According to r²SCAN, the Ca2PtRhO6(001) surface [No. 12] (terminated by O over Pt) has an E_vac − E_F of 5.98 eV.
According to r²SCAN, the rock salt CeN(111) surface (terminated by N over Ce) has an E_vac − E_F of 4.49 eV.
According to r²SCAN, the SrCu2Ga(0001) surface [No. 166] (terminated by half a layer of Sr over Cu) has an E_vac − E_F of 2.47 eV.
At the r²SCAN level, the YMgIn(10-10) surface [No. 189] (terminated by Mg over In) shows an E_vac − E_F of 3.95 eV.
At the r²SCAN level, the La4NiSi3(001) surface [No. 25] (terminated by La over Ni) shows an E_vac − E_F of 2.42 eV.
At the r²SCAN level, the Sc6Ni5(001) surface [No. 71] (terminated by Sc2Ni over Ni) shows an E_vac − E_F of 3.55 eV.
According to r²SCAN, the (110) surface of TaCrMn [Imma] (ending in CrMn over Ta) has an E_vac − E_F of 4.19 eV.
At the r²SCAN level, the SrV4O8(11-2) surface [No. 12] (terminated by 2 O over 2 V) shows an E_vac − E_F of 3.86 eV.
According to r2SCAN+rVV10, the La5P4Se(001) surface [No. 71] (terminated by half a layer of LaSe over P) has an E_vac − E_F of 2.66 eV.
According to r²SCAN, the (111) surface of Heusler Cu2TiIn [Fm-3m] (ending in Cu over Ti) has an E_vac − E_F of 4.72 eV.
At the r²SCAN level, the CsCl-type CaPd(111) surface (terminated by half a layer of Pd over Ca) shows an E_vac − E_F of 3.10 eV.
According to r²SCAN, the Sc2AlSi2(110) surface [No. 127] (terminated by half a layer of Al over Sc) has an E_vac − E_F of 3.92 eV.